crystal	symmetry	system	functional	remark	result
amorphous-phase InGaZnO₄ with a clean, unfunctionalized surface	-	etch step CH2F2(g) → CH2F (on 1 O) + F (on 2 Zn) (CH2F2 breaking its C-F bond), supercell cross-section 1.16 nm²	r2SCAN+rVV10	one patch of a glass that a learned potential made; charges from the smooth valence density	total Bader charge of the atoms that came from the gas (at the transition state) -0.10 e; total Bader charge of the atoms that came from the gas (with the products adsorbed) -0.17 e
interstitial F at the (113) twin boundary in C54 TiSi2	-	1.4 solute atoms per nm², with a the shortest axis and c the longest	r2SCAN	not checked against measurements	segregation energy from the same sort of site in bulk TiSi2 (negative if bound) (most stable site) -2.58 eV
nitrogen-on-oxygen substitutional defect in amorphous indium-gallium-zinc oxide (In:Ga:Zn molar ratio of 1:1:4)	-	O site with Ga–O = 1.84 Å, Zn–O = 1.99, 2.25 Å and In–O = 2.18 Å before defect formation	DD-PBE0	a learned potential made the glass; not checked against measurements, and a related check on crystals missed; one site in one model	transition level below conduction band (+1/-1) 1.55 eV; transition level above valence band (+1/-1) 1.69 eV
reaction AlH(N(CH3)2)2* → AlH(N(CH3)2)* + N(CH3)2* on Al/Sc-terminated Al3Sc(111)	-	-	rev-vdW-DF2	-	Al-N distance in the transition state (breaking bond) 2.66 Å; magnitude of the transition state's imaginary frequency (rigid slab) 153 cm-1; net Bader charge on the adsorbate in the transition state -1.14 e; zero-point correction to the forward barrier -0.07 eV
fluorinated monoclinic HfO2(001), with 7.6 bridging F per nm²	-	etch step HCl(g) → Cl (on 1 Hf) + H (on 1 O) (HCl splitting its H-Cl bond, starting over Hf and O), 1.06 nm² cell	RPBE//r2SCAN+rVV10	not checked against measurements; the surface is metastable, as it has a lower form	reaction energy (from the separated reactants to the product) -0.61 eV
electron-induced heterolytic cleavage GeH₂Cl → GeHCl⁺ + H⁻ in the gas phase	-	-	ωB97M-V//ωB97X-D3(BJ)	not checked against measurements	thermochemical threshold energy at 0 K 10.45 eV
nitrogen substituting for oxygen in amorphous indium zinc oxide with In:Zn = 2:1	-	at an O site with original bond lengths of 2.11, 2.14 and 2.16 Å (In–O) and 2.39 Å (Zn–O)	HSE06 (relaxed in HSE06)	a learned potential made the glass; not checked against measurements, and a related check on crystals missed; the RPA puts such levels lower in energy; one site in one model	transition level below conduction band (+1/-1) 0.07 eV
La₂H₅	I4₁/amd	r2SCAN-optimized geometry	LAK	-	product ρλ of resistivity and mean free path (constant mean free path, along a) 52.8 ×10⁻¹⁶ Ω m²; product ρλ of resistivity and mean free path (constant mean free path, along c) 27.7 ×10⁻¹⁶ Ω m²; product ρλ of resistivity and mean free path (constant mean free path, from the conductivity's mean over directions) 40.5 ×10⁻¹⁶ Ω m²
Hf₂Si₂O₅N₂ with an amorphous structure	-	reaction Si-N + H2O → Si-OH + H-N of one molecule with one Si-N bond, at one 1.69 Å bond picked as typical, with the attacked Si bonded to 2 O and 2 N, and the leaving N to 3 Si at angles of 120° and 151° to the bond, in the product	r2SCAN+rVV10	a learned potential made the glass; other bonds change too; the attacked bond doesn't fully break	distance from the attacked Si to the leaving N 1.82 Å; distance from the attacked Si to the molecule's O 1.73 Å; distance from the molecule's O to the transferred H 2.71 Å; distance from the leaving N to the transferred H 1.03 Å
process MnOCl₂(g) + e⁻ → MnCl₂(g) + O⁺(g) + 2e⁻	-	-	r2SCAN-D4//ωB97X-D3(BJ)	not checked against measurements; the double hybrid and the other functionals disagree	thermochemical threshold energy at 0 K 16.98 eV
the reaction COOH* → CO2* + H* on Mo/N-terminated β-Mo2N(001)	-	-	harmonic transition-state theory on RPBE//rev-vdW-DF2	-	log10 of the forward rate constant in s⁻¹ (200 °C) 3.8; log10 of the forward rate constant in s⁻¹ (300 °C) 5.3; log10 of the forward rate constant in s⁻¹ (400 °C) 6.4; log10 of the backward rate constant in s⁻¹ (300 °C, per site at unit coverages) -2.2
Al(EtCp)(CH3) adsorbed on Al/Ni-terminated NiAl(110)	-	-	rev-vdW-DF2	-	shortest bond from adsorbate Al to surface Ni 2.41 Å; shortest bond from adsorbate Al to surface Al 2.91 Å; longest Al-C bond length within the adsorbate 2.27 Å; longest C-C bond length within the adsorbate 1.53 Å
gaseous Ru(C2H4)	-	name: (ethylene)ruthenium	ωB97X-D3(BJ)	-	zero-point energy 1.430 eV; lowest harmonic wavenumber 490 cm-1; highest harmonic wavenumber 3174 cm-1
adsorbate-free Ru (0001) facet	-	C atom (in C5O5W; bonded to O and W; one of 3 alike) of reacted W(CO)6 (split into C5O5W (on Ru) and CO (on Ru)), coverage 0.99 × 10¹⁴ cm⁻²	r2SCAN on r2SCAN+rVV10 geometries	other products may be lower	Bader charge of C (ground state) 0.84 e; Bader charge of C (with the core hole, counting its charge) 0.20 e; adsorbate's gain of Bader electrons with the core hole (which overstates the charge transfer) 0.93; range of the initial-state C 1s shifts over the like atoms (highest less lowest) 0.28 eV
diamond cubic Si	Fd-3m	Sn on Si's site next to Zn on Si's site, charge -1, spin 1/2, about C3v symmetry, nucleus: Si with 4 Si at 2.35 to 2.36 Å, 7.67 Å from the atom with the most spin, mean of 3 alike	PBEsol on HSE06 geometries	-	net spin on the atom (in its Voronoi cell) 0.014 electrons
hydrogen-containing amorphous carbon (36 at.% H, cell formula C₉₆H₅₄)	-	one CO2 molecule, solute at rest in its lowest-energy site in one amorphous cell, centred 2.25 Å from the nearest atom of the solute-free host, minimum solute–host separation r(O–H) = 2.31 Å	r2SCAN+rVV10	the glass is a bond-switching model; for the intact gas, which may also react with the glass	harmonic wavenumber of the guest with the glass held still (highest mode) 2400 cm-1; harmonic wavenumber of the guest with the glass held still (2nd highest mode) 1350 cm-1; harmonic wavenumber of the guest with the glass held still (3rd highest mode) 620 cm-1; harmonic wavenumber of the guest with the glass held still (4th highest mode) 600 cm-1; harmonic wavenumber of the guest with the glass held still (5th highest mode) 170 cm-1; harmonic wavenumber of the guest with the glass held still (6th highest mode) 150 cm-1
aqueous-phase H₂O₂ oxidation of the Si-H bond in SiHF₂-H	-	3 extra explicit H2O, [etchant] = 1 M, multistep oxidation pathway	ωB97M-V/SMD//B3LYP-D4	this method missed its lab check	Gibbs energy barrier at 25 °C (largest rise from the reactants or any minimum reached first) 84.7 kJ/mol; log10 of the Eyring rate per bond in s⁻¹ (25 °C, 1 mol/L of etchant) -2.1; log10 of the second-order Eyring rate constant per bond in L mol⁻¹ s⁻¹ (25 °C, dilute limit) -2.1
normal Si-O bond near the interface of a-ZrO₂ on a-SiO₂	-	1.4 Å into the amorphous SiO2 from interface 1, total charge 0, reaction: Si-O + H2 → Si-H + H-O	r2SCAN + harmonic transition-state theory	one path at one site in one model; the products have a lower arrangement; only H's modes are counted; no tunnelling; not checked against measurements	kinetic isotope effect on the reverse rate, hydrogen over deuterium (at 125 °C) 3.3; kinetic isotope effect on the reverse rate, hydrogen over deuterium (at 400 °C) 2.1
supported Rh_2 cluster on a graphene sheet	-	unreacted adsorbed state	rev-vdW-DF2	the same calculation in r2SCAN+rVV10 missed its lab check	energy of the heaped or upright form less the flat-lying form 0.70 eV
bare anatase TiO₂(101) after fluorine-for-oxygen substitution (3.4 O nm⁻² replaced, F:O exchange ratio 2:1)	-	1.16 nm^2 surface supercell	r2SCAN+rVV10	-	number of broken back bonds in the cell 0.0
CsCl-type YRh	-	r2SCAN-optimized geometry	r2SCAN+SOC	-	mean Fermi velocity 6.13 ×10⁵ m/s
MgO	Fm-3m	Hg on Mg's site, in its lowest form at each charge	HSE06	the supercell may bias an open shell's anisotropy; not checked against measurements	change in formation energy at a hydrostatic volume change of -1.5% (charge +1, Fermi level at the valence band top) 171 meV; change in formation energy at a hydrostatic volume change of +1.5% (charge +1, Fermi level at the valence band top) -164 meV; change in formation energy at -2% biaxial strain in the (001) plane in the most favourable orientation (charge +1, Fermi level at the valence band top) 231 meV; change in formation energy at +2% biaxial strain in the (001) plane in the most favourable orientation (charge +1, Fermi level at the valence band top) -330 meV; change in formation energy at -1% strain under uniaxial stress along [110] in the most favourable orientation (charge +1, Fermi level at the valence band top) 71 meV; change in formation energy at +1% strain under uniaxial stress along [110] in the most favourable orientation (charge +1, Fermi level at the valence band top) -45 meV
amorphous Al₂O₃ surface at a coverage of 7.2 OH per nm²	-	Cl atom (no bond to the surface; accepting 3 H bonds from O) of reacted SiMe3Cl (split into C3H9Si (on O) and Cl (with no bond to the surface)), coverage 0.90 × 10¹⁴ cm⁻²	r2SCAN on r2SCAN+rVV10 geometries	one small patch, and a learned potential made the glass; the surface is metastable, as it has a lower form; other products may be lower	Bader charge of Cl (ground state) -0.75 e; Bader charge of Cl (with the core hole, counting its charge) 0.04 e; adsorbate's gain of Bader electrons with the core hole (which overstates the charge transfer) 0.19
gaseous carbon tetrachloride (CCl4)	-	Cl atom (bonded to C; one of 4 alike), free molecule	r2SCAN on r2SCAN+rVV10 geometries	-	Bader charge of Cl (ground state) -0.14 e; Bader charge of Cl (with the core hole, counting its charge) 0.34 e